Relaxed structures from a DFT study of S on Si's site at the Lomer edge dislocation in Si (Fd-3m)

They can include metastable forms and reference structures, such as a clean host or a free molecule. Learned potentials proposed many of the starting structures, and made any amorphous part.

The defect in the dipole's cell (SSi559, charge +1, net moment 1 μB), relaxed in r2SCAN:
560
Lattice="19.118 -19.3038 -1.9265 19.1181 19.3038 1.9234 0 0 15.3992" pbc="T T T"
Si 19.201 -17.251 -0.001
Si 21.217 -15.866 -0.002
Si 17.394 -15.842 0
Si 15.896 -11.678 0.002
Si 19.628 -11.739 -0.002
Si 23.469 -11.732 -0.003
Si 12.107 -11.577 -0.008
Si 25.449 -10.367 -0.003
Si 10.194 -10.292 -0.004
Si 14.039 -10.311 -0.011
Si 17.785 -10.316 -0.001
Si 21.552 -10.344 -0.003
Si 8.273 -6.474 -0.001
Si 12.114 -6.473 -0.001
Si 15.823 -6.313 -0.003
Si 19.53 -6.193 -0.002
Si 23.397 -6.161 -0.003
Si 27.35 -6.03 -0.003
Si 31.274 -6.031 -0.003
Si 10.193 -5.239 -0.002
Si 6.49 -5.024 -0.001
Si 13.897 -5.024 -0.002
Si 17.576 -4.818 -0.003
Si 21.394 -4.805 -0.002
Si 25.29 -4.733 -0.004
Si 33.334 -4.734 -0.004
Si 29.312 -4.566 -0.002
Si 9.002 -1.245 -0.001
Si 11.384 -1.245 0
Si 5.41 -0.766 -0.001
Si 14.976 -0.765 -0.002
Si 1.539 -0.711 -0.001
Si 18.848 -0.71 -0.002
Si 22.722 -0.665 -0.004
Si 35.902 -0.666 -0.005
Si 26.666 -0.521 -0.015
Si 31.958 -0.522 -0.016
Si 18.852 -18.594 1.924
Si 17.584 -14.485 1.924
Si 21.397 -14.496 1.923
Si 19.535 -13.105 1.923
Si 23.397 -13.134 1.922
Si 15.832 -12.992 1.925
Si 10.194 -9.015 1.924
Si 14.042 -9.021 1.916
Si 17.783 -8.982 1.924
Si 21.552 -8.953 1.922
Si 25.449 -8.931 1.922
Si 29.312 -8.924 1.922
Si 8.262 -7.75 1.923
Si 12.125 -7.75 1.922
Si 15.887 -7.631 1.919
Si 19.627 -7.56 1.923
Si 23.47 -7.565 1.921
Si 27.376 -7.479 1.922
Si 10.193 -3.995 1.924
Si 6.583 -3.724 1.924
Si 13.804 -3.723 1.924
Si 17.386 -3.463 1.923
Si 21.215 -3.433 1.921
Si 25.167 -3.329 1.916
Si 33.457 -3.329 1.916
Si 29.312 -3.101 1.92
Si 8.505 -2.479 1.923
Si 11.881 -2.48 1.924
Si 4.986 -2.1 1.924
Si 15.4 -2.099 1.923
Si 19.195 -2.054 1.923
Si 23.056 -2.016 1.922
Si 35.567 -2.017 1.921
Si 27.065 -1.876 1.919
Si 31.559 -1.876 1.918
Si 7.939 1.895 1.924
Si 12.448 1.895 1.924
Si 3.939 2.021 1.924
Si 16.448 2.021 1.923
Si 20.305 2.053 1.924
Si 24.098 2.098 1.928
Si 34.526 2.099 1.926
Si 27.614 2.477 1.947
Si 31.011 2.475 1.948
Si 10.193 3.111 1.924
Si 6.044 3.344 1.924
Si 14.342 3.343 1.924
Si 18.288 3.437 1.924
Si 22.112 3.461 1.925
Si 25.694 3.721 1.934
Si 32.93 3.721 1.933
Si 8.257 7.485 1.924
Si 12.13 7.485 1.924
Si 16.036 7.571 1.923
Si 19.878 7.563 1.923
Si 23.61 7.625 1.927
Si 27.4 7.725 1.916
Si 10.194 8.929 1.924
Si 14.056 8.937 1.923
Si 17.953 8.958 1.923
Si 21.721 8.987 1.923
Si 25.467 8.991 1.913
Si 23.683 12.99 1.922
Si 16.109 13.141 1.923
Si 19.975 13.11 1.923
Si 18.111 14.499 1.923
Si 21.929 14.485 1.923
Si 29.313 3.967 1.975
Si 19.203 -17.25 3.848
Si 21.218 -15.866 3.847
Si 17.395 -15.843 3.848
Si 15.897 -11.678 3.848
Si 19.631 -11.737 3.848
Si 23.47 -11.731 3.847
Si 12.127 -11.555 3.849
Si 25.45 -10.365 3.847
Si 10.194 -10.295 3.849
Si 14.051 -10.295 3.848
Si 17.786 -10.317 3.848
Si 21.554 -10.342 3.848
Si 8.273 -6.477 3.849
Si 12.114 -6.476 3.848
Si 15.819 -6.32 3.848
Si 19.53 -6.193 3.847
Si 23.398 -6.16 3.844
Si 27.35 -6.03 3.846
Si 31.274 -6.03 3.846
Si 10.193 -5.242 3.848
Si 6.491 -5.026 3.849
Si 13.896 -5.026 3.848
Si 17.572 -4.822 3.847
Si 21.394 -4.803 3.846
Si 25.291 -4.731 3.843
Si 33.333 -4.731 3.843
Si 29.312 -4.566 3.846
Si 9.002 -1.246 3.848
Si 11.384 -1.246 3.849
Si 5.412 -0.767 3.849
Si 14.974 -0.766 3.848
Si 1.543 -0.712 3.849
Si 18.844 -0.711 3.848
Si 22.718 -0.667 3.848
Si 35.906 -0.667 3.847
Si 7.546 0.544 3.849
Si 12.84 0.544 3.848
Si 3.605 0.667 3.849
Si 16.781 0.668 3.848
Si 20.653 0.71 3.848
Si 10.193 4.573 3.849
Si 6.17 4.742 3.849
Si 14.216 4.741 3.849
Si 18.108 4.808 3.848
Si 21.922 4.817 3.849
Si 8.232 6.038 3.849
Si 12.155 6.037 3.849
Si 16.107 6.169 3.849
Si 19.971 6.197 3.849
Si 23.674 6.311 3.849
Si 17.954 10.349 3.848
Si 21.723 10.321 3.848
Si 25.464 10.281 3.841
Si 14.057 10.372 3.848
Si 16.036 11.738 3.848
Si 19.878 11.743 3.848
Si 23.619 11.672 3.843
Si 12.13 11.824 3.848
Si 22.119 15.84 3.848
Si 18.291 15.87 3.847
Si 20.31 17.249 3.848
Si 26.66 -0.544 3.851
Si 31.965 -0.544 3.851
Si 24.526 0.765 3.851
Si 34.099 0.766 3.85
Si 28.122 1.238 3.858
Si 30.502 1.237 3.86
Si 25.602 5.026 3.853
Si 33.022 5.026 3.853
Si 29.313 5.246 3.869
Si 27.389 6.468 3.851
Si 31.236 6.469 3.85
Si 18.852 -18.595 5.772
Si 17.584 -14.485 5.772
Si 21.397 -14.496 5.772
Si 19.535 -13.105 5.772
Si 23.398 -13.134 5.772
Si 15.832 -12.992 5.772
Si 10.194 -9.014 5.774
Si 14.042 -9.021 5.78
Si 17.784 -8.981 5.773
Si 21.554 -8.95 5.773
Si 25.45 -8.929 5.772
Si 29.312 -8.922 5.772
Si 8.262 -7.75 5.775
Si 12.125 -7.75 5.775
Si 15.887 -7.63 5.777
Si 19.628 -7.559 5.772
Si 23.473 -7.561 5.772
Si 27.376 -7.477 5.772
Si 10.193 -3.995 5.773
Si 6.584 -3.724 5.774
Si 13.803 -3.724 5.773
Si 17.384 -3.464 5.772
Si 21.213 -3.435 5.772
Si 25.16 -3.34 5.772
Si 33.465 -3.341 5.772
Si 29.313 -3.108 5.772
Si 8.505 -2.479 5.773
Si 11.881 -2.48 5.774
Si 4.987 -2.1 5.774
Si 15.399 -2.099 5.773
Si 19.194 -2.056 5.772
Si 23.053 -2.02 5.773
Si 35.57 -2.02 5.772
Si 27.056 -1.897 5.772
Si 31.568 -1.898 5.772
Si 7.939 1.895 5.774
Si 12.447 1.895 5.773
Si 3.94 2.021 5.774
Si 16.447 2.021 5.773
Si 20.303 2.054 5.773
Si 24.099 2.099 5.773
Si 34.526 2.1 5.772
Si 27.619 2.478 5.771
Si 31.006 2.478 5.772
Si 10.193 3.112 5.774
Si 6.045 3.344 5.774
Si 14.341 3.343 5.774
Si 18.287 3.438 5.773
Si 22.112 3.46 5.773
Si 25.697 3.72 5.772
Si 32.927 3.721 5.772
Si 29.312 3.983 5.771
Si 8.257 7.486 5.774
Si 12.13 7.486 5.774
Si 16.035 7.572 5.774
Si 19.875 7.565 5.773
Si 23.609 7.625 5.772
Si 27.379 7.748 5.773
Si 10.193 8.93 5.774
Si 14.055 8.938 5.774
Si 17.951 8.96 5.774
Si 21.719 8.986 5.773
Si 25.455 9.008 5.772
Si 23.687 12.983 5.772
Si 16.108 13.143 5.77
Si 19.975 13.11 5.773
Si 18.111 14.5 5.772
Si 21.933 14.48 5.772
Si 19.201 -17.251 7.697
Si 21.217 -15.866 7.697
Si 17.394 -15.842 7.695
Si 15.896 -11.678 7.694
Si 19.629 -11.738 7.697
Si 23.469 -11.731 7.697
Si 12.108 -11.577 7.705
Si 25.449 -10.366 7.697
Si 10.194 -10.293 7.702
Si 14.039 -10.311 7.707
Si 17.785 -10.316 7.697
Si 21.553 -10.343 7.697
Si 8.273 -6.473 7.699
Si 12.114 -6.473 7.698
Si 15.823 -6.312 7.699
Si 19.53 -6.192 7.698
Si 23.398 -6.159 7.7
Si 27.35 -6.029 7.699
Si 31.274 -6.03 7.699
Si 10.193 -5.239 7.699
Si 6.49 -5.024 7.699
Si 13.897 -5.024 7.699
Si 17.576 -4.817 7.698
Si 21.395 -4.803 7.698
Si 25.291 -4.73 7.701
Si 33.332 -4.731 7.702
Si 29.312 -4.566 7.699
Si 9.002 -1.245 7.698
Si 11.384 -1.246 7.698
Si 5.412 -0.767 7.699
Si 14.974 -0.766 7.697
Si 1.543 -0.712 7.699
Si 18.844 -0.712 7.697
Si 22.718 -0.667 7.697
Si 35.907 -0.667 7.696
Si 26.66 -0.544 7.693
Si 31.965 -0.544 7.693
Si 7.546 0.545 7.698
Si 12.84 0.545 7.698
Si 3.605 0.667 7.699
Si 16.781 0.668 7.697
Si 20.653 0.709 7.697
Si 24.526 0.765 7.694
Si 34.099 0.766 7.693
Si 28.122 1.237 7.684
Si 30.502 1.237 7.685
Si 10.193 4.573 7.699
Si 6.171 4.742 7.698
Si 14.216 4.741 7.699
Si 18.108 4.808 7.698
Si 21.922 4.817 7.697
Si 25.602 5.026 7.691
Si 33.022 5.027 7.691
Si 29.313 5.245 7.674
Si 8.232 6.038 7.699
Si 12.155 6.037 7.699
Si 16.107 6.169 7.699
Si 19.971 6.197 7.698
Si 23.674 6.311 7.696
Si 27.389 6.467 7.694
Si 31.235 6.468 7.694
Si 21.722 10.322 7.697
Si 25.464 10.282 7.704
Si 14.056 10.374 7.699
Si 17.952 10.353 7.699
Si 16.033 11.742 7.699
Si 19.877 11.744 7.698
Si 23.618 11.673 7.702
Si 12.13 11.826 7.699
Si 22.121 15.839 7.697
Si 18.293 15.868 7.698
Si 20.312 17.248 7.697
Si 18.846 -18.593 9.622
Si 17.581 -14.488 9.621
Si 21.394 -14.497 9.622
Si 19.533 -13.106 9.623
Si 23.396 -13.134 9.622
Si 15.837 -12.986 9.62
Si 10.194 -9.009 9.623
Si 14.045 -9.015 9.623
Si 17.783 -8.982 9.623
Si 21.552 -8.952 9.622
Si 25.449 -8.931 9.622
Si 29.312 -8.923 9.622
Si 8.261 -7.747 9.625
Si 12.126 -7.747 9.624
Si 15.891 -7.627 9.624
Si 19.628 -7.56 9.623
Si 23.47 -7.565 9.623
Si 27.376 -7.479 9.622
Si 10.193 -3.993 9.623
Si 6.583 -3.722 9.624
Si 13.804 -3.722 9.623
Si 17.387 -3.46 9.623
Si 21.215 -3.433 9.623
Si 25.167 -3.328 9.629
Si 33.457 -3.329 9.629
Si 29.312 -3.101 9.624
Si 8.505 -2.477 9.623
Si 11.882 -2.478 9.624
Si 4.986 -2.099 9.624
Si 15.401 -2.098 9.623
Si 19.196 -2.053 9.623
Si 23.056 -2.016 9.623
Si 35.567 -2.016 9.622
Si 27.065 -1.875 9.626
Si 31.559 -1.876 9.626
Si 7.939 1.895 9.623
Si 12.448 1.895 9.623
Si 3.939 2.021 9.624
Si 16.448 2.021 9.623
Si 20.304 2.053 9.621
Si 24.098 2.098 9.618
Si 34.526 2.099 9.616
Si 27.614 2.477 9.595
Si 31.011 2.475 9.596
Si 10.193 3.112 9.623
Si 6.044 3.344 9.623
Si 14.342 3.343 9.623
Si 18.288 3.437 9.623
Si 22.112 3.461 9.62
Si 25.694 3.721 9.611
Si 32.93 3.721 9.61
Si 29.313 3.967 9.568
Si 8.257 7.486 9.623
Si 12.13 7.486 9.623
Si 16.036 7.571 9.624
Si 19.877 7.564 9.623
Si 23.609 7.626 9.618
Si 27.4 7.725 9.629
Si 10.194 8.93 9.623
Si 14.056 8.938 9.624
Si 17.953 8.959 9.623
Si 21.72 8.988 9.622
Si 25.467 8.991 9.631
Si 23.682 12.991 9.623
Si 16.108 13.144 9.627
Si 19.975 13.11 9.624
Si 18.111 14.5 9.624
Si 21.929 14.485 9.623
Si 19.175 -17.249 11.548
Si 21.201 -15.866 11.547
Si 17.361 -15.837 11.547
Si 15.897 -11.68 11.548
Si 19.629 -11.739 11.547
Si 23.469 -11.732 11.547
Si 12.119 -11.559 11.548
Si 25.449 -10.366 11.547
Si 10.194 -10.288 11.548
Si 14.049 -10.3 11.548
Si 17.786 -10.317 11.548
Si 21.553 -10.343 11.547
Si 8.273 -6.472 11.549
Si 12.114 -6.471 11.548
Si 15.823 -6.313 11.548
Si 19.53 -6.193 11.547
Si 23.397 -6.162 11.547
Si 27.351 -6.03 11.547
Si 31.274 -6.03 11.547
Si 10.193 -5.238 11.548
Si 6.49 -5.023 11.549
Si 13.897 -5.023 11.548
Si 17.576 -4.818 11.547
Si 21.394 -4.804 11.547
Si 25.29 -4.733 11.548
Si 33.334 -4.734 11.548
Si 29.312 -4.566 11.546
Si 9.002 -1.244 11.548
Si 11.384 -1.244 11.549
Si 5.41 -0.766 11.549
Si 14.976 -0.765 11.548
Si 1.539 -0.71 11.55
Si 18.849 -0.71 11.548
Si 22.722 -0.665 11.549
Si 35.902 -0.665 11.548
Si 7.544 0.545 11.548
Si 12.842 0.545 11.548
Si 3.602 0.668 11.549
Si 16.785 0.668 11.548
Si 20.66 0.711 11.546
Si 24.532 0.769 11.543
Si 34.093 0.77 11.542
Si 28.131 1.281 11.529
Si 30.494 1.281 11.531
Si 10.193 4.573 11.548
Si 6.169 4.741 11.548
Si 14.218 4.741 11.549
Si 18.111 4.807 11.548
Si 21.925 4.815 11.546
Si 25.592 5.027 11.53
Si 33.032 5.027 11.53
Si 29.312 5.228 11.453
Si 8.231 6.037 11.548
Si 12.155 6.037 11.549
Si 16.109 6.168 11.549
Si 19.973 6.197 11.548
Si 23.668 6.318 11.544
Si 17.954 10.35 11.549
Si 21.722 10.321 11.547
Si 25.46 10.288 11.547
Si 14.056 10.373 11.549
Si 16.035 11.738 11.549
Si 19.877 11.743 11.548
Si 23.615 11.676 11.548
Si 12.13 11.825 11.549
Si 22.118 15.842 11.548
Si 18.29 15.871 11.549
Si 20.309 17.251 11.548
Si 26.667 -0.52 11.56
Si 31.958 -0.521 11.56
Si 27.387 6.449 11.566
Si 31.237 6.45 11.565
Si 18.846 -18.594 13.474
Si 17.58 -14.488 13.474
Si 21.394 -14.497 13.472
Si 19.532 -13.107 13.471
Si 23.396 -13.135 13.471
Si 15.838 -12.986 13.476
Si 10.194 -9.009 13.474
Si 14.045 -9.015 13.472
Si 17.783 -8.982 13.473
Si 21.552 -8.952 13.472
Si 25.449 -8.931 13.472
Si 29.312 -8.924 13.472
Si 8.261 -7.747 13.473
Si 12.126 -7.747 13.472
Si 15.891 -7.627 13.472
Si 19.628 -7.56 13.472
Si 23.47 -7.565 13.472
Si 27.376 -7.479 13.472
Si 10.193 -3.993 13.473
Si 6.583 -3.722 13.474
Si 13.804 -3.722 13.473
Si 17.386 -3.461 13.472
Si 21.214 -3.435 13.472
Si 25.163 -3.334 13.471
Si 33.463 -3.335 13.472
Si 29.313 -3.105 13.472
Si 8.505 -2.477 13.473
Si 11.882 -2.478 13.474
Si 4.986 -2.099 13.474
Si 15.401 -2.098 13.473
Si 19.196 -2.054 13.472
Si 23.055 -2.019 13.472
Si 35.569 -2.019 13.471
Si 27.061 -1.885 13.472
Si 31.563 -1.886 13.472
Si 7.935 1.895 13.473
Si 12.451 1.895 13.473
Si 3.928 2.022 13.474
Si 16.46 2.022 13.473
Si 20.331 2.055 13.473
Si 24.149 2.098 13.472
Si 34.476 2.099 13.471
Si 27.629 2.493 13.471
Si 30.993 2.494 13.473
Si 10.193 3.112 13.473
Si 6.038 3.344 13.473
Si 14.348 3.343 13.473
Si 18.304 3.438 13.473
Si 22.145 3.466 13.473
Si 25.719 3.767 13.472
Si 32.904 3.767 13.471
S 29.311 4.007 13.473
Si 8.257 7.485 13.473
Si 12.13 7.485 13.473
Si 16.036 7.571 13.473
Si 19.877 7.564 13.473
Si 23.608 7.624 13.472
Si 27.387 7.745 13.472
Si 10.193 8.929 13.473
Si 14.056 8.937 13.473
Si 17.953 8.958 13.473
Si 21.719 8.987 13.472
Si 25.456 9.003 13.472
Si 23.683 12.99 13.472
Si 16.109 13.141 13.474
Si 19.975 13.11 13.473
Si 18.111 14.499 13.473
Si 21.929 14.485 13.473
Si 7.544 0.545 15.398
Si 12.841 0.545 15.398
Si 3.602 0.667 15.399
Si 16.785 0.668 15.398
Si 20.659 0.71 15.399
Si 24.532 0.769 15.401
Si 34.093 0.769 15.4
Si 28.13 1.28 15.413
Si 30.494 1.279 15.414
Si 10.193 4.573 15.398
Si 6.169 4.741 15.398
Si 14.218 4.74 15.398
Si 18.111 4.807 15.397
Si 21.926 4.815 15.399
Si 25.592 5.026 15.414
Si 33.032 5.027 15.413
Si 8.231 6.037 15.398
Si 12.155 6.037 15.398
Si 16.109 6.168 15.398
Si 19.974 6.196 15.397
Si 23.668 6.318 15.4
Si 27.387 6.449 15.378
Si 31.237 6.45 15.378
Si 17.954 10.349 15.398
Si 21.722 10.321 15.397
Si 25.46 10.288 15.396
Si 14.056 10.372 15.398
Si 16.035 11.738 15.398
Si 19.877 11.743 15.398
Si 23.615 11.676 15.397
Si 12.13 11.825 15.398
Si 22.119 15.841 15.397
Si 18.292 15.869 15.398
Si 20.309 17.249 15.397
Si 29.313 5.226 15.489
